Calculations on VO2(ClO2) (C2) with r²SCAN, of the electrons alone, at long wavelengths yield a refractive index of 2.106 and a birefringence of 0.563.